the IrPdGe2 (100) surface (Pmn2_1) (7.3 Å slab) was studied in OFR2 (remark: doubtful: it includes the strain energy of another functional's geometry), where its surface energy γ equals 1.64 J m-2. the MgAgCu (001) surface (P4/nmm) (10.0 Å slab) was studied in PET-MAD-S 1.6 (machine-learned potential), where its surface energy γ equals 1.03 J m-2. Within DFT-r2SCAN, the (110) surface of ZrCd (P4/nmm) (6.5 Å film) is found to have a surface energy γ of 1.46 J m-2. the CaCu4Zn2 (101) surface (I4/mmm) (3.9 Å slab) was studied in DFT-PBEsol, where its surface energy γ equals 1.45 J m-2. the Y2CuTe (110) surface (Cmcm) (7.9 Å slab) was studied in PET-OMat-S (machine-learned potential), where its surface energy γ equals 0.91 J m-2. the In6Ga2Bi (010) surface (C2/m) (4.7 Å slab) was studied in DFT (LDA) (remark: doubtful: it includes the strain energy of another functional's geometry), where its surface energy γ equals 0.50 J m-2. Within DFT-r2SCAN, the Ba2AuN (11-20) surface (R3m) (7.9 Å slab) is found to have a surface energy γ of 0.36 J m-2. the Si2C (110) surface (I4_1/amd) (5.7 Å slab) was studied in BLYP (remark: doubtful: it includes the strain energy of another functional's geometry), where its surface energy γ equals 1.73 J m-2.